An O atom (bonded to 2 In and 1 Zn; 3.28 Å from the defect) at interstitial H (charge -1; as H on metal; nearest metals Zn at 1.7 Å, Zn at 1.7 Å, Zn at 2.9 Å, Zn at 3.1 Å and Zn at 3.2 Å) in amorphous In-Zn mixed oxide with a molar In-to-Zn ratio of 1:5 was studied in DFT (r2SCAN) (remark: such values missed their lab check; a learned potential made the glass; usually not the lowest form at this charge), where its quadrupole coupling C_Q of ¹⁷O equals 4.58 MHz and its field-gradient asymmetry η equals 0.31. The band of the Hf-O stretch of O bonded to Hf and three Zr (mixed with the Zr-O stretch of O bonded to Hf and three Zr; Zr-O stretch of O bonded to Hf and Zr; one mode per cell) at the reacting site before the step O-H* + O-HfCl3* → (O)2HfCl2* + HCl (earlier: HfCl4 binds at O-H and loses Cl as HCl) on hydroxylated m-ZrO2(-111) with 4.5 bridging OH/nm² (in-plane cell area of 1.3 nm²) was studied in DFT-PBEsol, where its mean length of the stretching bonds equals 2.092 Å. Within HSE06 on r²SCAN geometries, an O atom (bonded to 1 In, 1 Ga and 2 Zn; 3.19 Å from the defect) at an O vacancy holding one H (charge +1; as H on metal; the missing O was bonded to 2 In and 1 Ga; nearest metals In at 2.1 Å, In at 2.3 Å, Ga at 2.7 Å, Zn at 3.0 Å and Ga at 3.2 Å) in amorphous indium gallium zinc oxide with an atomic ratio of In:Ga:Zn = 2:1:3 (remark: such values missed their lab check; a learned potential made the glass; includes a lasting rearrangement of the glass) is found to have a quadrupole coupling C_Q of ¹⁷O of 1.64 MHz. Within DFT (r2SCAN), one additional Ir atom in an amorphous SiO2 network carrying one OH group per six Si atoms (q = +1, midgap Fermi level, mean over the most stable site in each supercell) (remark: not checked against measurements; the glass is a bond-switching model; the glass settled further in some cells) is found to have a solution energy (against bulk Ir) of 4.77 eV and a solution energy (against a free Ir atom) of -2.33 eV. Within rev-vdW-DF2, the band of the C-C stretch of CH3 bonded to C (mixed with the rock of CH3 bonded to C; skeletal bend at C bonded to three C and N; the highest in wavenumber of 3 such; 4 modes per cell) at the reacting site after the step N-H* + Mo(NtBu)2(NMe2)2 → N-Mo(NtBu)2(NMe2)* + HNMe2 on β-Si3N4(0001) with surface densities of 6.0 nm⁻² for NH2 and 6.0 nm⁻² for NH (in-plane cell area of 1.5 nm²) (remark: the product may have lower forms) is found to have a mean length of the stretching bonds of 1.539 Å. Within DFT (LDA), perovskite (BaTiO3)_8 containing 1 Ba-site Sr and 1 Ti-site Hf (one stress-free SQS supercell, R3m symmetry, a_pc ≤ b_pc ≤ c_pc) (remark: the same calculation in PBEsol on the r2SCAN+rVV10 structure missed its lab check) is found to have an optical permittivity along a of 5.91, an optical permittivity along b of 5.91 and an optical permittivity along c of 5.91. Within DFT-PBEsol, monoclinic HfO2, space group P21/c, doped with scandium (6.25% of cation sites) and containing 1.56% compensating oxygen vacancies (epitaxially strained to the (001) plane of the polar phase at -2% biaxial strain, in its own lowest-energy orientation, single Hf30Sc2O63 SQS) (remark: not checked against measurements) is found to have an energy relative to the polar Pca21 film of -48.3 meV per formula unit. Within DFT (r2SCAN), complex of one oxygen vacancy and 2 fluorine atoms near the m-HfO2(001)/a-SiO2 interface (distance to interface 1 = 5.9 Å, in m-HfO2) (remark: one site in one model; one charge is only metastable; its depth differs with its charge; the same calculation in HSE06 missed its lab check) is found to have a transition level above valence band of monoclinic HfO2 (0/-1) of 4.75 eV and a transition level above valence band of monoclinic HfO2 (-1/-2) of 4.79 eV. Interstitial As in wurtzite BeO in P63mc (charge +3) was studied in hybrid DFT (HSE06), where its distance from As to O (the nearest O) equals 1.78 Å, its stretching force constant between As and O (the nearest O) equals 20.6 eV/Å², its distance from As to O (the 2nd to 3rd nearest O) equals 1.83 Å, its stretching force constant between As and O (the 2nd to 3rd nearest O) equals 13.1 eV/Å², its distance from As to O (the 4th nearest O) equals 1.87 Å and its stretching force constant between As and O (the 4th nearest O) equals 7.9 eV/Å². gaseous Ni(CH3)2 was studied in PBE0-D3(BJ)//ωB97X-D3(BJ) (remark: a ground state's spin is unsure), where its energy of the singlet relative to the triplet equals 6.0 kJ/mol. Within PBEsol on r²SCAN geometries, the recoil ejection of H from the surface of initially bare W(110), then modified (added H: 7.1 per nm²) (kick along the outward normal to the H atom, which has 3 H-W bonds to the surface and is outermost, 0.85 nm² cell at 0 K) (remark: the same calculation in r2SCAN missed its lab check on differences between elements' cohesive energies) is found to have a frozen-atom removal energy (to take neutral H far away with every atom frozen) of 3.20 eV. Within r²SCAN+rVV10//rev-vdW-DF2, the reaction Al(CH3CH(CH2)CH3)2F* → Al(CH3CH(CH2)CH3)2* + F* on Al-terminated D023-ZrAl3(110) (remark: this method puts whole depositions too far uphill) is found to have a reaction energy (each species adsorbed separately) of 0.22 eV. The band of the antisymmetric Hf-O stretch of O bonded to two Hf and Mo (mixed with the skeletal bend at Mo bonded to Cl and five O; skeletal bend at Hf bonded to seven O; one mode per cell) at the reacting site after the step O-H* + MoO2Cl2 → O-MoO2Cl* + HCl on hydroxylated monoclinic HfO2(001), with 7.6 bridging OH per nm² (1.1 nm² cell) was studied in r²SCAN+rVV10 (remark: not checked against measurements; the product may have lower forms; less sure, as it couples to atoms that were held), where its infrared intensity (per cell, field normal to the surface) equals 52 km/mol. Within LAK on r²SCAN geometries, an O atom (bonded to 2 Ga and 1 Zn; 2.10 Å from the defect) at interstitial H (charge +1; as a hydroxyl; nearest metals Zn at 2.4 Å, Ga at 2.4 Å, Zn at 2.4 Å, Ga at 2.6 Å and Zn at 3.0 Å) in amorphous Ga-Zn mixed oxide with a molar Ga-to-Zn ratio of 1:1 (remark: such values missed their lab check; a learned potential made the glass) is found to have a quadrupole coupling C_Q of ¹⁷O of 4.01 MHz. Within rev-vdW-DF2, an ordered monolayer of the silanetriol C12H25F3O3Si (O-H* + R-Si(OH)3 → O-Si(OH)2R* + H2O, R = 12,12,12-trifluorododecyl) on 4H-SiC(0001), with one OH on each top Si atom (4.07 molecules per nm², 1 per cell) (remark: this kind of calculation missed its lab check; on the hexagonally stacked one of this polytype's two terraces; the silanes aren't cross-linked) is found to have a monolayer thickness (from the uncoated surface's top atom to the molecules', not counting H) of 14.5 Å. Within r²SCAN with HSE06 band edges, Ta(i) in GaN (gallium(III) nitride) (best-case growth conditions for incorporation, μ_Ta = -1.4 eV with the elemental standard state as zero) (remark: a lower state may be missing; not checked against measurements) is found to have a formation energy with Fermi level at valence band top (charge -1) of 14.62 eV.